Calculated properties

r²SCAN ΔSCF on r²SCAN+rVV10 geometries gives an F atom (bonded to Hf of the surface) of reacted SiF4 (split into F3Si (on Hf and O) and F (on Hf)) on clean (-111) face of HfO2 in the monoclinic phase (areal coverage of 0.76 per square nanometer) (remark: not checked against measurements; other products may be lower) a F 1s core-electron binding energy shift (ΔCEBE) relative to F bound to Si in an isolated SiF4 molecule of -5.30 eV, an initial-state contribution to the F 1s core-level shift relative to F bonded to Si in gas-phase SiF4 of -2.38 eV and a F 1s final-state shift (screening part only) vs. Si-bonded F in SiF4(g) of -2.92 eV.
transition-state theory on rev-vdW-DF2//r²SCAN+rVV10 predicts that the reaction MoCl5 → MoCl4* + Cl* at a full inhibitor layer of CF3COOH (bound by CF3COOH → C2OF3* + O* + ½ H2; 3.9 per nm²) on pristine Mo(110) (1.54 nm² supercell, gas pressure 10 Pa) (remark: not checked against measurements; a product has no bond to the surface, and might desorb; from a constrained structure, not a true saddle; the inhibitors move aside, over an unknown barrier; with estimated vibrations) has a log10(k_−1/s⁻¹) for the reverse step at 400 °C of 5.3.
r2SCAN meta-GGA predicts that an In atom (with a share of the trapped electrons; neighbours O at 2.16, 2.17, 2.32 and 2.39 Å; nearest metal Ga at 2.64 Å; 2.59 Å from the defect) at an O vacancy holding one H (charge -1; as H on metal; the missing O was bonded to 2 Ga and 1 Zn; nearest metals Ga at 2.0 Å, Ga at 2.2 Å, In at 2.6 Å, Zn at 2.6 Å and Ga at 3.3 Å) in reduced-density amorphous InGaZnO4 (ρ = 5.24 g cm⁻³) (remark: a learned potential made the glass; it may ionize in a larger cell; metals trap two of the electrons, and in HSE06 such forms are almost never as stable as charge +1) has a Δns in the atomic sphere relative to the same atom without the defect of 0.15.
rev-vdW-DF2//r²SCAN+rVV10 gives the removal of one surface atom as H2O(g) on hydroxylated α-Al2O3(0001) at 15.3 bridging OH per 100 Å² after adsorbing 1.5 HF per 100 Å² (cell area 1.37 nm²) (remark: not checked against measurements; a rebuilt layer, which a real surface needn't reach; an upper bound) a removal energy at the easiest site found, with any ligands taken from the surface of 0.64 eV.
HSE06 hybrid DFT gives Na on In's site in zinc-blende InP (F-43m) (in its lowest form at each charge) a relaxation volume (charge state -1, electron reservoir at the VBM) of 7.9 Å³, a relaxation volume at charge -1, Fermi level at the bottom of the conduction band of -6.3 Å³, a ∂E^f/∂ε_biax, (001) plane, tensile ε > 0, q = -1, EF = VBM of -32 meV/%, a rate of change of the formation energy with uniaxial-stress tensile strain along [110], q = -1, Fermi energy at the valence band edge, lowest value over orientations of -26 meV/% and a maximum strain derivative of the defect formation energy over orientations, uniaxial tension along [110], charge state -1, Fermi level at the VBM of -5 meV/%.
PBE0-D3(BJ) on r²SCAN+rVV10 geometries gives the reaction Na-O + H2O → Na-OH + H-O of one molecule with one Na-O bond in Na2Si2O5 (amorphous) (one reaction site selected for a low transition state, bond length 2.48 Å, 4 O on the attacked Na, 1 Si and 3 Na on the leaving O, angles to that bond at O of 96°, 120° and 121°) (remark: barely checked against measurements; a learned potential made the glass; other bonds change too; probably about 0.2 eV too low, to judge by coupled cluster on molecules; the search is unsure in glasses with a metal; leaves out any barrier to the bond's final parting) a barrier height from the molecule's lowest-energy configuration adjacent to the bond of 0.55 eV.
RPBE//rev-vdW-DF2 gives the reaction C2H5* → CH3CH* + H* on Si-terminated IrSi(011) (axes b < a < c) a reaction barrier measured from the adsorbed reactant of 1.22 eV.
PBE0-D3(BJ)/SMD//B3LYP-D4 predicts that the aqueous cleavage of the Ge-Ge bond of GeH2(GeH3)-GeH3 (a cluster model of germanium) by HF with acetic acid (3 extra explicit H2O, [preassociated etchant] = 1 M, direct route, no adduct) (remark: this method missed its lab check; ωB97M-V's barriers for Ge and SiGe are far above those from measured etch rates) has a Gibbs energy of activation at 25 °C taken as the largest increase from the reactants or any preceding minimum of 160.1 kJ/mol and a log10 of the Eyring rate constant per bond (s⁻¹) at 25 °C and 1 M preassociated etchant of -15.2.
HSE06 (partly with r²SCAN force constants) + T-matrix and Boltzmann transport predicts that interstitial Fe in 4H-SiC (P63mc) (4H polytype, charge +2, no free-carrier scattering, 1e20 defects/cm³) (remark: the same calculation in r2SCAN missed its lab check on dopants that give free carriers; the defect's scattering is probably a little low) has a mean phonon-defect scattering rate at 2 THz (force-constant perturbation only) of 0.038 ns⁻¹, a mean phonon-defect scattering rate at 3 THz (force-constant perturbation only) of 0.19 ns⁻¹, a mean phonon-defect scattering rate at 4 THz (force-constant perturbation only) of 0.60 ns⁻¹, a mean phonon-defect scattering rate at 6 THz (force-constant perturbation only) of 3.7 ns⁻¹, a mean phonon-defect scattering rate at 8 THz (force-constant perturbation only) of 45 ns⁻¹ and a mean phonon-defect scattering rate at 12 THz (force-constant perturbation only) of 96 ns⁻¹.
LC-ωPBE-D3(BJ)/SMD//B3LYP-D4 with no outer waters predicts that the aqueous conversion of [Pb(SO4)(H2O)3] (distorted seesaw, singlet, ligand bound by 1 sulfuryl O) to [Pb(SO4)(H2O)4] (square pyramidal, singlet, ligand bound by 1 sulfuryl O) (balanced by liquid water; ligand, in any protonation state: sulfate) (remark: not checked against measurements) has a standard ΔG at 25 °C of 12.7 kJ/mol.
optB88-vdW//rev-vdW-DF2 gives the breakup of surface-bound CCC into adsorbed C2 and a C adatom on the ruthenium/silicon-terminated (110) face of RuSi with the CsCl crystal structure (remark: the same calculation in rev-vdW-DF2 missed its lab check; the barrier may be too low, as DFT didn't follow the whole path) a reaction barrier measured from the adsorbed reactant of 1.77 eV.
TASK predicts that H interstitial near the amorphous SiO2/amorphous InGaZnO4 interface (depth of 1.9 Å in amorphous InGaZnO4 from interface 2, 1 O neighbor(s) in charge state +1, 1 Zn neighbor(s) in charge state -1) (remark: one site in one model; the glass itself may hold the carrier; the same calculation in HSE06 missed its lab check) has a trap energy ET − EV for the +1/-1 transition, with respect to the a-InGaZnO4 valence band of 2.47 eV.
r²SCAN-D4//ωB97X-D3(BJ) predicts that the gas-phase dissociative ionization e⁻ + ZnMeI → ZnI⁺ + CH3 + 2 e⁻ (remark: not checked against measurements) has an Eth (thermochemical, 0 K) of 11.36 eV.
r2SCAN meta-GGA predicts that interstitial Cu in TaN (P-6m2) has a net Bader charge of copper of -0.22 e, a local magnetic moment on Cu of 0.0 μB, a relaxation volume of 13.8 Å³, a shortest copper-nitrogen distance of 1.86 Å and a shortest copper-tantalum distance of 2.36 Å.
transition-state theory on HSE06-D3(BJ)//r²SCAN+rVV10 gives (cyclopentadienyl)tris(dimethylamido)hafnium adsorbed on β-Si3N4(0001) with 6.0 OH/nm² and 6.0 NH/nm² (1.50 nm² supercell, gas pressure 10 Pa) (remark: not checked against measurements; the slab has a lower form) a base-10 logarithm of the equilibrium fractional coverage of the intact adsorbate at 250 °C, without reactions of -8.4.
r2SCAN meta-GGA gives an In atom (neighbours O at 2.06, 2.08, 2.18 and 2.36 Å; H at 1.73 Å; nearest metal Zn at 2.93 Å; 1.73 Å from the defect) at an O vacancy holding two H (charge 0; as two H on metals; the missing O was bonded to 2 In and 1 Zn; nearest metals In at 2.0 Å, Zn at 2.3 Å, In at 2.4 Å, Ga at 2.8 Å and Ga at 3.4 Å) in amorphous In-Ga-Zn oxide (In:Ga:Zn = 3:2:1) (remark: such values missed their lab check, which had only other elements; a learned potential made the glass) a nuclear quadrupole interaction constant C_Q(¹¹⁵In) of -443 MHz and an asymmetry parameter η of the electric field gradient tensor of 0.64.
binary-encounter-Bethe (BEB) theory on Hartree-Fock orbitals with an ωB97M-V threshold gives gaseous Ir(EtCp) (name: (ethylcyclopentadienyl)iridium) (remark: not checked against measurements; Hartree-Fock's electronic state may differ from DFT's) a peak electron-impact total ionization cross section (TICS) of 22.8 Å² and an energy of the electron-impact ionisation cross-section maximum of 72 eV.
rev-vdW-DF2 gives O2(ads) on Ti5Si3(0001) with Si/Ti termination (remark: this method missed its lab check; the program warned about an electronic state; some starts fell apart, so it may be short-lived) a surface binding energy of the adsorbate, Eb (negative if bound) of -2.42 eV and a formation energy referenced to gas-phase H2O and H2 of 2.43 eV.
DFT (PBEsol) gives a self-supporting film (orientation (10-10), thickness 0.64 nm) of hexagonal cobalt (P63/mmc) (thickness 6 atomic layers, two Co-terminated surfaces, each cut 0.71 Å above the underlying layer, T = 300 K, I ∥ [1-210]) (remark: not checked against measurements) a ballistic Landauer conductance per unit width at μ − EF = -0.2 eV of 11.0 G₀/nm, a ballistic Landauer conductance per unit width at μ − EF = -0.1 eV of 10.7 G₀/nm, a ballistic Landauer conductance per unit width at μ − EF = +0.1 eV of 10.3 G₀/nm and a ballistic Landauer conductance per unit width at μ − EF = +0.2 eV of 11.8 G₀/nm.
RPBE//rev-vdW-DF2 predicts that NiCp2 adsorbed on Ni/Si-terminated NiSi(010) (axes b < a < c) (remark: the same calculation in rev-vdW-DF2 missed its lab check on binding energies) has a free energy of adsorption with harmonic vibrational contributions at 200 °C and 10 Pa of 0.58 eV, a free energy of adsorption with harmonic vibrational contributions at 300 °C and 10 Pa of 0.88 eV and a free energy of adsorption with harmonic vibrational contributions at 400 °C and 10 Pa of 1.18 eV.
CCSD(T)//ωB97X-D3(BJ) predicts that the gas-phase ion-pair formation e⁻ + BH(NMe2) → B(NMe2)⁺ + H⁻ + e⁻ (remark: not checked against measurements) has an Eth (thermochemical, 0 K) of 10.61 eV.
RPBE//rev-vdW-DF2 gives the decomposition step of surface-bound cyclic C(CH)CHCHCHCH to cyclic C(C)CHCHCHCH plus adsorbed H on Ir(111) a reaction barrier measured from the adsorbed reactant of 0.69 eV.
r²SCAN+rVV10 with HSE06 band edges predicts that interstitial B in monoclinic As2Se3 (P21/c) (remark: a charge may not be stable; a lower state may be missing) has a q_max (stable charge states) of 3 e.
r2SCAN meta-GGA predicts that an O atom (of a hydroxyl; neighbours Zn at 1.98 Å (which has 4 O), Zn at 2.05 Å (4 O), Zn at 2.21 Å (4 O); H at 0.969 Å; 0.97 Å from the defect) at interstitial H (charge +1; as a hydroxyl; nearest metals Zn at 2.4 Å, Zn at 2.4 Å, Zn at 2.5 Å, Zn at 2.9 Å and Zn at 2.9 Å) in In-Zn-O in the amorphous phase (In:Zn at. ratio 1:3) (remark: such values missed their lab check; a learned potential made the glass) has an oxygen-17 quadrupolar coupling C_Q of -6.02 MHz and an asymmetry parameter η of the electric field gradient tensor of 0.67.
PBE0-D3(BJ) predicts that gaseous [Ga(NH2)]2 has a central-atom-to-ligand Ga-N distance of 2.122 Å, an IAO charge on the central Ga of 0.31 e, a q(Ga) of the central atom from Bader analysis of 0.60 e and a spacing between the two central atoms of 3.154 Å.
RPBE on r²SCAN+rVV10 geometries gives the short-circuited Ru(0001)/Pca2_1-Hf0.5Zr0.5O2(111)/Ru(0001) heterostructure (thickness: 6 cation planes, alloy: ordered, electrodes: hcp Ru strained to the film, model: abrupt single-domain, P reference: cubic fluorite, top interface: +1/4 O per outermost cation, P direction: top to bottom) (remark: not checked against measurements) an out-of-plane E-field in the film (negative if depolarizing) of 0.9 MV/cm.
rev-vdW-DF2 gives an ordered monolayer of the phosphonic acid C10H6F17O3P (R-PO(OH)2 → RPO3* + H2, R = 1H,1H,2H,2H-perfluorodecyl) on clean copper (100) surface (2.25 molecules/nm², 1 per cell) a no. of gauche bonds in tails of 0 per cell, a ⟨N_bonds⟩ (molecule–surface) of 4 per molecule and an avg. bond length, adsorbate O to substrate Cu of 1.98 Å.
r²SCAN+rVV10 predicts that the reaction P=O + HF → P(F)-OH of one molecule with one P=O bond in phosphosilicate glass with one P to eight Si (modelled as Si32P4O74) (at one 1.46 Å bond picked as typical, with the attacked P bonded to 4 O, and the double bond's O to 1 P) (remark: this method missed its lab check on reaction energies; the glass is a bond-switching model) has an energy of the product minus that of the free molecule plus the empty glass of -0.12 eV.
CCSD(T)//ωB97X-D3(BJ) predicts that the Ir(CO)⁺ + Br + 2e⁻ channel in electron ionization of gaseous IrBr(CO) (remark: not checked against measurements) has an Eth (thermochemical, 0 K) of 11.44 eV.
RPBE//r²SCAN+rVV10 predicts that the reaction BH2* + H* → BH* + H2(g) (elimination from an adsorbed fragment; the group's H leaves with the other site's H) at neighbouring atoms of two dimers in one row (Ge-BH2 and Ge-H) on otherwise hydrogen-covered silicon (001)-(2×1) surface (surface supercell of 2.36 nm²) (remark: not checked against measurements; a lower path may exist; other bonds change too; the surface rearranged as it relaxed) has an E_act of 2.61 eV.
scalar-relativistic r²SCAN predicts that the isolated neutral Zn–Pb diatomic system (for the lowest state found, signed by the polarity of the lead end) has a μ at 0.8 Å separation of -0.96 D, a μ at 0.9 Å separation of 0.00 D, a μ at 1 Å separation of -0.44 D, a μ at 1.1 Å separation of -0.23 D, a μ at 1.2 Å separation of 0.59 D and a μ at 1.3 Å separation of 0.51 D.
r2SCAN meta-GGA predicts that hydrogen interstitial defect in a-In-Zn-O, In/Zn = 2/1 (charge state +1, H forms a hydroxyl on an O with three In neighbours (2.21, 2.30, 2.37 Å), nearest other O 2.41 Å from H) (remark: a learned potential made the glass; this method's wavenumbers just missed their lab check) has an O-H stretching frequency in the harmonic approximation of 3690 cm⁻¹, an O-H bond length of 0.970 Å and a q_Bader(H) of 0.58 e.